Relaxed structures from a DFT study of these cases:
- an N dangling bond (backed by two Si and one Ga) with added F near the interface of Si3N4 on the polar faces of GaN
- an N dangling bond (backed by two Si and one Ga) near the interface of Si3N4 on the polar faces of GaN

They can include metastable forms and reference structures, such as a clean host or a free molecule. Learned potentials proposed many of the starting structures, and made any amorphous part.

A periodic cell (FGa75H20N146Si50, charge -1, net moment 1 μB), relaxed in r2SCAN:
292
Lattice="11.4786 0 0 -0.4415 11.4701 0 -0.2932 -0.2245 23.9293" pbc="T T T"
H 7.249 10.299 0.018
N 10.163 1.228 0.435
N 0.035 6.629 0.536
N 9.181 4.403 0.679
N 1.688 0.431 0.832
N 6.992 1.964 0.785
N 3.837 2.713 0.835
N 0.761 3.565 0.833
N 6.133 4.978 0.76
N 2.169 8.856 0.825
N 10.541 9.634 0.776
N 4.302 11.089 0.778
N 3.06 5.776 0.853
N 8.304 7.356 0.922
N 5.266 8.077 0.887
N 7.419 10.403 1.007
Ga 8.737 2.496 1.252
Ga 10.137 7.839 1.346
Ga 9.235 10.972 1.315
Ga 6.531 0.274 1.446
Ga 0.403 1.676 1.357
Ga 5.693 3.168 1.408
Ga 10.948 4.875 1.418
Ga 4.753 6.261 1.413
Ga 1.786 7.028 1.361
Ga 0.843 10.182 1.383
Ga 3.372 0.901 1.456
Ga 2.583 4.087 1.462
Ga 7.847 5.561 1.458
Ga 3.918 9.337 1.49
Ga 6.999 8.614 1.557
N 0.36 1.742 3.332
N 8.798 2.507 3.265
N 10.97 4.833 3.336
N 1.697 7.091 3.345
N 10.11 7.849 3.305
N 9.224 10.94 3.292
N 6.536 0.199 3.397
N 3.477 0.95 3.403
N 5.657 3.262 3.365
N 2.574 4.004 3.403
N 7.877 5.552 3.377
N 4.818 6.317 3.38
N 3.914 9.366 3.408
N 0.819 10.125 3.355
N 7.005 8.615 3.459
Ga 1.685 0.452 3.989
Ga 10.094 1.24 3.988
Ga 7.017 1.999 3.962
Ga 3.905 2.737 4.029
Ga 0.806 3.511 3.997
Ga 9.214 4.269 3.983
Ga 6.106 5.031 4.021
Ga 3.027 5.809 3.985
Ga -0.048 6.603 4.012
Ga 8.356 7.338 4.015
Ga 2.125 8.863 4.019
Ga 10.535 9.649 3.974
Ga 7.461 10.43 4.005
Ga 5.232 8.084 4.056
Ga 4.348 11.159 4.056
N 7.013 1.992 5.932
N 9.222 4.278 5.934
N 3.029 5.808 5.948
N 10.537 9.651 5.933
N 1.696 0.461 5.96
N 10.099 1.227 5.952
N 3.91 2.748 5.98
N 0.817 3.514 5.952
N 6.121 5.036 5.963
N -0.058 6.586 5.958
N 8.35 7.348 5.955
N 5.233 8.098 5.99
N 2.138 8.878 5.967
N 7.46 10.418 5.956
N 4.35 11.164 6
Ga 6.569 0.214 6.6
Ga 3.453 0.971 6.623
Ga 0.386 1.735 6.622
Ga 8.771 2.495 6.588
Ga 5.682 3.247 6.598
Ga 2.583 4.027 6.602
Ga 10.987 4.793 6.59
Ga 7.892 5.557 6.564
Ga 4.79 6.304 6.601
Ga 1.719 7.09 6.594
Ga 10.112 7.881 6.598
Ga 7.011 8.628 6.574
Ga 3.901 9.374 6.611
Ga 0.817 10.155 6.621
Ga 9.224 10.914 6.607
N 8.768 2.502 8.543
N 11.003 4.798 8.542
N 7.89 5.573 8.503
N 1.727 7.096 8.537
N 10.121 7.911 8.548
N 7.005 8.632 8.518
N 6.559 0.202 8.564
N 3.456 0.978 8.583
N 0.399 1.733 8.596
N 5.679 3.244 8.554
N 2.586 4.024 8.564
N 4.796 6.296 8.55
N 3.901 9.364 8.553
N 0.83 10.157 8.595
N 9.225 10.913 8.566
Ga 9.216 4.306 9.127
Ga -0.045 6.608 9.14
Ga 8.347 7.364 9.119
Ga 5.244 8.091 9.142
Ga 10.098 1.229 9.194
Ga 7.006 1.984 9.199
Ga 3.909 2.762 9.221
Ga 0.838 3.518 9.241
Ga 6.141 5.028 9.158
Ga 3.02 5.807 9.2
Ga 2.144 8.866 9.227
Ga 7.457 10.401 9.185
Ga 4.331 11.148 9.171
Ga 1.716 0.451 9.286
Ga 10.558 9.686 9.284
N 9.212 4.347 11.05
N 8.362 7.392 11.033
N 10.081 1.239 11.131
N 6.159 5.003 11.113
N 3.013 5.805 11.148
N -0.047 6.643 11.061
N 5.257 8.056 11.08
N 4.291 11.102 11.112
N 7.012 1.964 11.181
N 3.915 2.774 11.192
N 0.832 3.529 11.24
N 2.161 8.839 11.187
N 7.448 10.395 11.15
N 1.742 0.44 11.288
N 10.574 9.751 11.319
Ga 6.497 0.146 11.718
Ga 8.804 2.568 11.703
Ga 10.972 4.876 11.656
Ga 7.894 5.638 11.711
Ga 4.804 6.262 11.7
Ga 10.108 7.91 11.735
Ga 7.012 8.593 11.705
Ga 3.519 0.975 11.833
Ga 5.701 3.242 11.777
Ga 1.685 7.059 11.821
Ga 3.946 9.29 11.759
Ga 0.357 1.717 11.861
Ga 2.595 4.061 11.923
Ga 9.143 11 11.871
Ga 0.943 10.11 12.018
H 0.225 1.516 13.397
N 6.086 -0.127 13.533
H 4.014 1.221 13.498
N 9.072 2.931 13.539
N 10.82 5.212 13.591
N 8.148 5.806 13.604
N 4.989 6.112 13.599
N 10.025 7.851 13.638
N 6.993 8.278 13.596
N 1.416 7.133 13.747
N 2.894 4.283 13.808
N 4.068 8.68 13.754
N 9.02 -0.022 13.934
N 5.476 3.152 13.877
H 0.01 4.547 14.006
N 1.584 9.819 13.973
Si 9.171 4.566 14.067
Si 8.426 7.431 14.144
H 4.283 9.623 14.119
Si 5.503 7.61 14.197
Si -0.205 6.846 14.268
H 0.408 2.646 14.447
Si 4.484 4.689 14.36
Si 5.493 1.226 14.508
F 6.688 3.757 14.466
Si 2.397 8.338 14.487
H 9.319 10.953 14.478
Si 6.95 11.145 14.606
Si 8.805 1.708 14.691
N 7.202 1.346 15.197
N 0.521 3.367 15.166
Si 2.14 3.876 15.282
Si 0.888 10.586 15.262
N 1.5 0.793 15.512
N 9.195 4.326 15.735
N 10.664 10.622 15.689
N 4.619 0.399 15.91
N 10.05 1.811 15.932
N 3.337 2.713 15.855
N 5.697 7.629 15.911
N 8.474 7.859 15.857
N 6.587 10.159 15.935
N -0.391 6.786 16.02
N 4.655 4.832 16.084
Si 10.579 3.436 16.176
N 2.805 8.025 16.176
Si -0.132 0.79 16.281
Si 3 1.149 16.291
H 9.021 5.113 16.345
N 1.921 5.229 16.409
Si 7.039 8.575 16.443
Si 9.804 7.581 16.901
Si 4.376 7.903 16.906
N 1.292 10.019 16.907
Si 5.26 10.838 16.919
H 6.384 2.031 17.019
Si 4.516 3.33 16.966
Si 3.414 5.378 17.212
Si 0.472 5.733 17.157
Si -0.361 10.188 17.31
N 4.253 9.546 17.548
N 11.044 4.192 17.615
Si 2.513 9.149 17.607
N 5.677 2.339 17.694
H 6.803 6.037 17.837
N 2.582 1.328 17.94
N -0.152 0.305 18.009
N 10.306 8.905 17.951
N 9.39 6.43 18.091
N 4.048 6.678 18.107
N 6.851 0.107 18.168
N 3.484 3.982 18.2
N 7.088 8.751 18.157
H 2.035 0.591 18.356
H 8.744 2.118 18.629
N 0.595 6.728 18.594
Si 7.92 5.982 18.793
Si 2.659 2.714 18.938
Si 7.368 10.348 18.879
Si 5.909 1.264 19.135
N 9.626 2.189 19.131
Si 10.047 3.87 19.055
N 8.343 4.414 19.33
N 2.1 8.833 19.341
Si 10.355 0.673 19.424
Si 10.557 6.499 19.378
N 8.972 10.658 19.509
Si 6.498 8.113 19.722
Si 10.105 9.284 19.651
Si 4.27 6.263 19.827
N 4.97 -0.073 19.945
Si 1.598 7.252 19.943
N 1.282 3.013 19.961
N 3.795 2.292 20.13
N 10.914 4.961 20.078
N 5.42 4.891 20.164
N 7.493 6.847 20.25
N 2.558 5.844 20.273
N 9.893 7.759 20.323
N 4.89 7.91 20.274
N 6.632 9.744 20.316
N 6.387 2.465 20.352
Si 7.106 4.026 20.432
N 2.136 0.305 20.514
Si 1.112 4.638 20.612
N -0.033 9.876 20.606
Si 1.713 10.05 20.587
Si 3.77 0.73 20.796
Si 4.886 3.358 20.751
Si 4.776 9.729 20.801
N 10.984 0.924 21.134
Si 1.123 1.586 21.055
H -0.391 10.692 21.12
Si 8.688 7.361 21.474
H 0.162 8.222 21.522
N 0.701 7.356 21.56
N 3.135 9.867 21.676
Si 7.254 10.088 21.916
N 8.358 0.278 22.146
N 7.36 4.288 22.168
N 0.768 4.82 22.319
N 8.197 8.738 22.317
N 4.516 3.628 22.411
N 9.542 6.018 22.362
N 5.525 10.141 22.401
H 7.561 0.813 22.514
N 4.075 0.931 22.471
Si 9.802 1.248 22.503
N 1.672 2.294 22.534
N 10.118 3.026 22.515
H 5.496 6.109 22.557
Si -0.166 6.23 22.651
Si 8.966 4.386 22.835
Si 5.786 4.712 22.942
Si 3.425 2.398 23.045
Si 0.376 3.344 23.043
Si 4.048 10.82 22.961
H 1.935 8.631 23.732
H 10.181 9.397 23.683
H 7.955 7.285 23.841
H 5.011 7.908 23.797

A periodic cell (FGa75H20N146Si50), relaxed in r2SCAN:
292
Lattice="11.4786 0 0 -0.4415 11.4701 0 -0.2932 -0.2245 23.9293" pbc="T T T"
H 7.255 10.3 0.023
N 10.16 1.229 0.446
N 0.032 6.627 0.545
N 9.182 4.401 0.687
N 1.687 0.431 0.842
N 6.993 1.964 0.797
N 3.838 2.712 0.839
N 0.761 3.564 0.838
N 6.131 4.978 0.764
N 2.169 8.855 0.83
N 10.54 9.634 0.782
N 4.303 11.089 0.782
N 3.058 5.775 0.863
N 8.305 7.354 0.928
N 5.266 8.077 0.893
N 7.42 10.403 1.013
Ga 8.738 2.497 1.252
Ga 10.136 7.839 1.347
Ga 9.235 10.972 1.318
Ga 6.53 0.272 1.446
Ga 0.404 1.677 1.359
Ga 5.692 3.17 1.408
Ga 10.95 4.873 1.419
Ga 4.753 6.26 1.412
Ga 1.785 7.028 1.363
Ga 0.843 10.181 1.385
Ga 3.374 0.9 1.456
Ga 2.584 4.085 1.464
Ga 7.845 5.559 1.459
Ga 3.918 9.337 1.492
Ga 7 8.614 1.558
N 0.36 1.742 3.337
N 8.8 2.505 3.27
N 10.97 4.833 3.339
N 1.697 7.09 3.349
N 10.11 7.848 3.309
N 9.225 10.938 3.297
N 6.537 0.197 3.4
N 3.478 0.949 3.406
N 5.658 3.261 3.369
N 2.574 4.003 3.407
N 7.878 5.55 3.38
N 4.819 6.317 3.383
N 3.913 9.365 3.411
N 0.819 10.124 3.359
N 7.006 8.613 3.462
Ga 1.686 0.451 3.987
Ga 10.096 1.238 3.991
Ga 7.016 1.997 3.959
Ga 3.905 2.736 4.028
Ga 0.807 3.51 3.997
Ga 9.214 4.268 3.981
Ga 6.105 5.03 4.02
Ga 3.028 5.808 3.981
Ga -0.048 6.603 4.014
Ga 8.356 7.336 4.014
Ga 2.125 8.862 4.02
Ga 10.536 9.647 3.974
Ga 7.46 10.428 4.004
Ga 5.233 8.084 4.056
Ga 4.348 11.158 4.055
N 7.014 1.99 5.931
N 9.221 4.276 5.933
N 3.028 5.808 5.947
N 10.537 9.65 5.934
N 1.695 0.459 5.96
N 10.1 1.226 5.955
N 3.91 2.746 5.98
N 0.816 3.512 5.953
N 6.121 5.035 5.962
N -0.059 6.585 5.96
N 8.351 7.347 5.955
N 5.232 8.097 5.99
N 2.136 8.878 5.969
N 7.461 10.417 5.956
N 4.35 11.163 6
Ga 6.568 0.212 6.598
Ga 3.453 0.969 6.621
Ga 0.387 1.733 6.622
Ga 8.77 2.494 6.586
Ga 5.682 3.246 6.594
Ga 2.583 4.027 6.599
Ga 10.987 4.791 6.588
Ga 7.892 5.556 6.562
Ga 4.79 6.302 6.599
Ga 1.719 7.089 6.592
Ga 10.111 7.881 6.598
Ga 7.011 8.627 6.573
Ga 3.901 9.373 6.61
Ga 0.816 10.154 6.621
Ga 9.224 10.913 6.606
N 8.769 2.499 8.539
N 5.679 3.241 8.55
N 11.003 4.795 8.539
N 7.891 5.571 8.498
N 4.797 6.293 8.547
N 1.726 7.094 8.534
N 10.121 7.91 8.546
N 7.005 8.63 8.515
N 3.902 9.362 8.55
N 6.56 0.2 8.561
N 3.457 0.975 8.579
N 0.401 1.729 8.596
N 2.585 4.023 8.559
N 0.829 10.155 8.594
N 9.226 10.91 8.565
Ga 9.216 4.305 9.126
Ga -0.045 6.605 9.138
Ga 8.347 7.362 9.117
Ga 5.244 8.088 9.138
Ga 10.098 1.227 9.192
Ga 7.007 1.982 9.195
Ga 3.907 2.76 9.216
Ga 0.839 3.517 9.239
Ga 6.141 5.026 9.155
Ga 3.02 5.806 9.197
Ga 2.144 8.864 9.225
Ga 7.456 10.398 9.183
Ga 4.33 11.146 9.169
Ga 1.72 0.448 9.286
Ga 10.557 9.684 9.284
N 9.211 4.345 11.046
N 8.361 7.389 11.029
N 10.082 1.237 11.127
N 6.157 4.999 11.108
N 3.011 5.805 11.143
N -0.048 6.64 11.057
N 5.256 8.053 11.074
N 7.446 10.394 11.148
N 4.291 11.1 11.107
N 7.011 1.962 11.173
N 3.911 2.773 11.182
N 0.831 3.527 11.233
N 2.159 8.839 11.182
N 1.745 0.436 11.28
N 10.572 9.749 11.314
Ga 6.495 0.147 11.714
Ga 8.805 2.566 11.701
Ga 10.971 4.874 11.658
Ga 7.893 5.635 11.711
Ga 4.803 6.259 11.698
Ga 10.107 7.905 11.735
Ga 7.011 8.59 11.703
Ga 3.521 0.974 11.836
Ga 5.696 3.237 11.767
Ga 1.684 7.057 11.82
Ga 3.945 9.287 11.757
Ga 0.359 1.714 11.858
Ga 2.594 4.061 11.92
Ga 9.14 10.999 11.87
Ga 0.943 10.107 12.017
H 0.241 1.499 13.391
N 6.086 -0.11 13.531
H 3.933 1.179 13.455
N 9.074 2.927 13.534
N 10.819 5.209 13.588
N 8.143 5.801 13.603
N 4.99 6.107 13.595
N 10.022 7.848 13.635
N 6.991 8.277 13.592
N 1.413 7.134 13.741
N 4.067 8.68 13.745
N 2.889 4.282 13.803
N 9.028 -0.031 13.921
N 5.467 3.134 13.871
H 0.008 4.544 14.007
N 1.578 9.822 13.963
Si 9.171 4.564 14.066
Si 8.424 7.427 14.144
H 4.281 9.62 14.117
Si 5.502 7.607 14.195
Si -0.207 6.844 14.269
H 0.408 2.644 14.449
F 6.678 3.727 14.449
Si 4.475 4.689 14.36
Si 5.533 1.23 14.535
Si 2.394 8.339 14.482
H 9.326 10.945 14.473
Si 6.959 11.134 14.6
Si 8.819 1.704 14.688
N 7.22 1.339 15.204
N 0.518 3.369 15.163
Si 2.137 3.877 15.281
Si 0.884 10.586 15.258
N 1.499 0.793 15.511
N 9.192 4.321 15.733
N 10.66 10.623 15.686
N 4.627 0.41 15.901
N 10.054 1.808 15.929
N 3.336 2.716 15.851
N 5.694 7.629 15.907
N 8.471 7.854 15.855
N 6.589 10.156 15.93
N -0.393 6.783 16.018
N 4.655 4.831 16.082
Si 10.579 3.435 16.178
N 2.804 8.026 16.169
Si -0.13 0.788 16.286
Si 2.998 1.153 16.288
H 9.011 5.105 16.345
N 1.919 5.23 16.406
Si 7.038 8.571 16.445
Si 9.801 7.577 16.902
Si 4.373 7.904 16.903
N 1.288 10.014 16.899
Si 5.265 10.839 16.918
H 6.395 2.042 17.034
Si 4.514 3.33 16.969
Si 3.412 5.379 17.212
Si 0.471 5.732 17.158
Si -0.364 10.184 17.307
N 4.25 9.551 17.54
N 11.044 4.19 17.616
Si 2.51 9.149 17.605
N 5.675 2.341 17.698
H 6.8 6.035 17.84
N 2.585 1.327 17.938
N 10.302 8.902 17.95
N -0.152 0.301 18.011
N 9.388 6.426 18.091
N 4.046 6.68 18.105
N 6.848 0.106 18.168
N 3.481 3.983 18.199
N 7.085 8.751 18.157
H 2.042 0.587 18.355
H 8.741 2.116 18.641
N 0.594 6.728 18.594
Si 7.918 5.979 18.795
Si 2.659 2.712 18.939
Si 7.367 10.347 18.881
Si 5.905 1.263 19.139
N 9.629 2.187 19.134
Si 10.047 3.868 19.058
N 8.344 4.412 19.334
N 2.099 8.834 19.339
Si 10.355 0.669 19.426
Si 10.555 6.497 19.378
N 8.972 10.656 19.511
Si 6.497 8.111 19.723
Si 10.104 9.282 19.651
Si 4.268 6.263 19.828
N 4.97 -0.076 19.948
Si 1.596 7.252 19.944
N 1.283 3.011 19.966
N 3.796 2.29 20.13
N 10.915 4.96 20.081
N 5.42 4.89 20.167
N 2.557 5.844 20.275
N 7.492 6.846 20.252
N 9.892 7.757 20.325
N 4.888 7.909 20.274
N 6.632 9.742 20.318
N 6.388 2.462 20.357
Si 7.106 4.024 20.435
N 2.135 0.305 20.515
Si 1.113 4.638 20.614
N -0.034 9.875 20.605
Si 1.712 10.049 20.588
Si 3.77 0.728 20.798
Si 4.886 3.356 20.754
Si 4.775 9.725 20.804
N 10.982 0.922 21.142
Si 1.123 1.584 21.059
H -0.393 10.688 21.122
Si 8.687 7.36 21.475
H 0.159 8.221 21.525
N 0.699 7.357 21.566
N 3.134 9.865 21.68
Si 7.254 10.084 21.918
N 8.358 0.274 22.153
N 7.359 4.286 22.174
N 0.768 4.82 22.324
N 8.197 8.735 22.324
N 4.515 3.627 22.415
N 9.541 6.017 22.369
N 5.525 10.137 22.406
H 7.559 0.813 22.509
N 4.074 0.929 22.475
Si 9.799 1.249 22.503
N 1.671 2.291 22.54
N 10.117 3.024 22.523
H 5.494 6.112 22.563
Si -0.167 6.229 22.652
Si 8.965 4.386 22.838
Si 5.784 4.713 22.942
Si 3.425 2.397 23.047
Si 0.377 3.343 23.046
Si 4.048 10.818 22.961
H 1.935 8.63 23.737
H 10.176 9.395 23.69
H 7.957 7.285 23.846
H 5.012 7.909 23.802

A periodic cell (FGa75H20N146Si50), relaxed in HSE06:
292
Lattice="11.4786 0 0 -0.4415 11.4701 0 -0.2932 -0.2245 23.9293" pbc="T T T"
H 7.256 10.3 0.024
N 10.162 1.23 0.446
N 0.03 6.629 0.539
N 9.183 4.404 0.683
N 6.995 1.965 0.817
N 3.84 2.714 0.836
N 0.763 3.566 0.834
N 6.132 4.98 0.76
N 2.168 8.858 0.837
N 10.541 9.636 0.791
N 4.306 11.087 0.776
N 1.688 0.433 0.862
N 3.058 5.777 0.884
N 8.307 7.358 0.93
N 5.268 8.079 0.9
N 7.421 10.402 1.012
Ga 8.741 2.499 1.253
Ga 9.234 10.972 1.321
Ga 6.532 0.27 1.448
Ga 0.405 1.681 1.36
Ga 5.692 3.173 1.408
Ga 10.952 4.875 1.413
Ga 4.756 6.261 1.416
Ga 1.782 7.03 1.365
Ga 10.137 7.84 1.351
Ga 0.843 10.183 1.395
Ga 3.379 0.902 1.454
Ga 2.584 4.083 1.465
Ga 7.847 5.561 1.455
Ga 3.919 9.338 1.495
Ga 7.002 8.615 1.563
N 0.359 1.744 3.339
N 8.802 2.507 3.272
N 10.971 4.835 3.335
N 10.111 7.848 3.313
N 9.225 10.94 3.301
N 6.537 0.197 3.403
N 3.481 0.95 3.406
N 5.658 3.263 3.37
N 2.574 4.002 3.408
N 7.879 5.551 3.378
N 4.821 6.318 3.387
N 1.695 7.092 3.352
N 3.914 9.366 3.414
N 0.819 10.124 3.367
N 7.007 8.614 3.466
Ga 1.688 0.454 3.985
Ga 10.096 1.239 3.993
Ga 7.017 1.998 3.955
Ga 3.906 2.736 4.029
Ga 0.806 3.512 3.997
Ga 9.216 4.27 3.98
Ga 6.107 5.031 4.021
Ga 3.028 5.808 3.978
Ga -0.048 6.603 4.015
Ga 8.356 7.336 4.016
Ga 2.126 8.863 4.023
Ga 10.535 9.648 3.978
Ga 7.461 10.429 4.008
Ga 5.234 8.085 4.058
Ga 4.349 11.159 4.058
N 7.014 1.99 5.93
N 9.222 4.277 5.933
N 3.028 5.808 5.946
N 10.537 9.65 5.937
N 1.696 0.46 5.96
N 10.1 1.226 5.957
N 3.91 2.746 5.981
N 0.816 3.513 5.953
N 6.122 5.035 5.964
N -0.059 6.585 5.961
N 8.351 7.347 5.957
N 5.233 8.098 5.992
N 2.137 8.878 5.972
N 7.461 10.417 5.96
N 4.351 11.163 6.002
Ga 6.569 0.213 6.599
Ga 3.454 0.969 6.621
Ga 0.388 1.734 6.621
Ga 8.77 2.495 6.585
Ga 5.682 3.246 6.594
Ga 2.583 4.027 6.597
Ga 10.987 4.792 6.589
Ga 7.892 5.556 6.563
Ga 4.79 6.302 6.599
Ga 1.719 7.088 6.593
Ga 10.111 7.88 6.6
Ga 7.011 8.627 6.575
Ga 3.902 9.373 6.612
Ga 0.817 10.155 6.62
Ga 9.224 10.913 6.609
N 8.769 2.499 8.539
N 5.68 3.241 8.55
N 11.002 4.795 8.54
N 7.891 5.57 8.5
N 4.796 6.293 8.547
N 1.726 7.094 8.535
N 10.121 7.909 8.548
N 7.005 8.63 8.518
N 6.56 0.2 8.563
N 3.458 0.974 8.58
N 0.401 1.73 8.595
N 2.586 4.023 8.558
N 3.902 9.361 8.552
N 0.828 10.155 8.594
N 9.225 10.91 8.568
Ga 9.216 4.304 9.126
Ga -0.045 6.605 9.139
Ga 8.346 7.361 9.118
Ga 5.244 8.087 9.14
Ga 10.098 1.227 9.19
Ga 7.007 1.982 9.194
Ga 3.907 2.76 9.213
Ga 0.839 3.518 9.236
Ga 6.14 5.026 9.155
Ga 3.02 5.805 9.198
Ga 2.144 8.864 9.223
Ga 7.456 10.398 9.186
Ga 4.331 11.145 9.171
Ga 1.72 0.447 9.283
Ga 10.557 9.683 9.284
N 9.212 4.343 11.047
N 8.359 7.388 11.031
N 10.082 1.237 11.126
N 6.157 4.997 11.109
N 3.011 5.806 11.144
N -0.049 6.639 11.059
N 5.256 8.051 11.077
N 4.294 11.096 11.109
N 7.01 1.964 11.172
N 3.91 2.772 11.18
N 0.832 3.529 11.229
N 2.159 8.838 11.181
N 7.444 10.393 11.153
N 1.746 0.435 11.275
N 10.571 9.748 11.315
Ga 6.495 0.15 11.717
Ga 8.804 2.565 11.701
Ga 10.971 4.873 11.657
Ga 7.894 5.632 11.71
Ga 4.804 6.256 11.7
Ga 10.105 7.903 11.737
Ga 7.01 8.587 11.706
Ga 3.522 0.973 11.835
Ga 0.362 1.715 11.849
Ga 5.692 3.235 11.763
Ga 1.682 7.059 11.82
Ga 3.944 9.283 11.754
Ga 2.595 4.061 11.918
Ga 9.14 11 11.866
Ga 0.942 10.108 12.014
H 0.246 1.5 13.389
N 6.091 -0.086 13.537
H 3.916 1.18 13.456
N 9.075 2.926 13.534
N 10.823 5.206 13.589
N 8.146 5.794 13.602
N 4.99 6.099 13.598
N 10.015 7.84 13.636
N 6.988 8.266 13.594
N 1.407 7.14 13.741
N 4.064 8.676 13.745
N 2.887 4.284 13.804
N 9.028 -0.022 13.928
N 5.479 3.133 13.883
H 0.007 4.543 14.012
N 1.576 9.823 13.964
Si 9.178 4.562 14.063
Si 8.42 7.418 14.146
H 4.282 9.611 14.119
Si 5.498 7.6 14.195
Si -0.212 6.841 14.268
F 6.667 3.711 14.438
Si 4.468 4.683 14.364
Si 5.545 1.246 14.547
H 0.418 2.642 14.462
Si 2.39 8.342 14.482
H 9.324 10.957 14.48
Si 6.96 11.147 14.607
Si 8.826 1.708 14.694
N 7.228 1.344 15.217
N 0.525 3.37 15.17
Si 2.14 3.886 15.287
Si 0.89 10.588 15.261
N 1.506 0.794 15.517
N 9.199 4.319 15.729
N 10.668 10.63 15.686
N 4.632 0.424 15.902
N 10.066 1.812 15.929
N 3.339 2.724 15.851
N 5.692 7.631 15.906
N 8.468 7.851 15.856
N 6.588 10.16 15.93
N -0.399 6.781 16.016
N 4.646 4.833 16.085
Si 10.584 3.439 16.177
N 2.804 8.03 16.17
Si -0.119 0.792 16.287
Si 3.004 1.161 16.29
H 9.017 5.1 16.341
N 1.915 5.234 16.413
Si 7.035 8.575 16.439
Si 9.8 7.577 16.901
Si 4.374 7.91 16.901
N 1.289 10.016 16.898
Si 5.266 10.845 16.917
H 6.381 2.035 17.037
Si 4.507 3.334 16.974
Si 3.407 5.384 17.214
Si 0.462 5.735 17.159
Si -0.363 10.188 17.306
N 4.247 9.556 17.53
N 11.04 4.199 17.616
Si 2.511 9.149 17.6
N 5.663 2.338 17.699
H 6.802 6.045 17.846
N 2.583 1.339 17.936
N 10.301 8.904 17.943
N -0.148 0.303 18.01
N 9.393 6.427 18.093
N 4.044 6.686 18.104
N 6.837 0.111 18.168
N 3.482 3.99 18.206
N 7.081 8.758 18.153
H 2.036 0.6 18.349
N 0.592 6.733 18.59
H 8.74 2.127 18.669
Si 7.923 5.985 18.799
Si 2.664 2.715 18.944
Si 7.362 10.353 18.875
Si 5.891 1.27 19.14
N 9.64 2.196 19.132
Si 10.05 3.878 19.057
N 8.347 4.42 19.339
N 2.103 8.835 19.334
Si 10.36 0.674 19.425
Si 10.558 6.504 19.381
N 8.97 10.664 19.501
Si 10.102 9.289 19.64
Si 6.497 8.116 19.718
Si 4.268 6.269 19.823
N 4.972 -0.075 19.949
Si 1.594 7.254 19.935
N 1.292 3.02 19.97
N 3.808 2.283 20.124
N 10.921 4.968 20.08
N 5.419 4.896 20.176
N 2.556 5.851 20.27
N 7.492 6.851 20.25
N 9.889 7.767 20.322
N 4.89 7.916 20.268
N 6.634 9.746 20.314
N 6.388 2.474 20.351
Si 7.103 4.038 20.435
N 2.135 0.31 20.509
Si 1.117 4.649 20.612
N -0.03 9.881 20.588
Si 1.714 10.053 20.575
Si 3.769 0.721 20.801
Si 4.889 3.356 20.754
Si 4.779 9.733 20.797
N 10.988 0.925 21.143
Si 1.128 1.592 21.056
H -0.387 10.692 21.106
N 0.69 7.354 21.548
Si 8.684 7.364 21.471
H 0.145 8.214 21.498
N 3.138 9.881 21.666
Si 7.258 10.085 21.912
N 8.368 0.271 22.155
N 7.36 4.29 22.172
N 0.768 4.823 22.322
N 8.191 8.734 22.323
N 4.517 3.624 22.413
N 9.539 6.019 22.363
N 5.528 10.141 22.397
H 7.565 0.813 22.491
N 4.072 0.93 22.475
Si 9.805 1.25 22.506
N 1.673 2.295 22.539
N 10.119 3.024 22.526
H 5.488 6.109 22.561
Si -0.173 6.228 22.642
Si 8.967 4.388 22.836
Si 5.785 4.712 22.938
Si 3.426 2.398 23.044
Si 0.377 3.346 23.042
Si 4.052 10.821 22.954
H 1.931 8.636 23.747
H 10.18 9.398 23.701
H 5.015 7.909 23.812
H 7.964 7.293 23.85
